With GW (G0W0 from PBE), we obtain for BeTeO4 in I-4 (+5.4% shear strain between [100] and [001]) a calculated band gap Eg of 5.56 eV.
With r2SCAN, we obtain for Ta2Nb5VN8 in P3m1 (at 12 GPa) a volume per atom of 12.2 Å^3/atom.
Calculations on TiSiC2 in #156 (+0.75% (0001) biaxial strain) with PBEsol (remark: without LO-TO splitting) yield a highest phonon wavenumber at q = 0 (without LO–TO splitting) of 714 1/cm.
With MACE-MPA-0 (machine-learned potential), we obtain for zirconium tantalum nitride (ZrTaN2) in #164 (remark: without LO-TO splitting) a highest phonon wavenumber at q = 0 (without LO–TO splitting) of 396 1/cm.